DFT results

According to HISS, N on O's site near the interface of amorphous Al2O3 on amorphous In3GaZn2O8 (0.2 Å into the amorphous Al2O3 from interface 1, at a site bonded to 3 Al) (remark: one site in one model; not converged with the cell's size; the same calculation in HSE06 missed its lab check) has a defect effective U parameter centered on charge state +1 of -0.09 eV. According to DD-PBE0, self-trapped holes (a peroxide at charge +2) in amorphous Ga-Zn oxide (Ga:Zn = 1:5) (on atoms within a few Å of an O site at the top of the valence band, originally bonded to Ga at 1.89 Å, Zn at 2.02 Å, Zn at 2.08 Å, Zn at 2.16 Å) (remark: a learned potential made the glass; not checked against measurements, and a related check on crystals missed; a single hole may be bound too weakly; one site in one model; includes a lasting rearrangement of the glass; a lower form of another sort isn't counted) has an effective correlation energy U of -1.85 eV.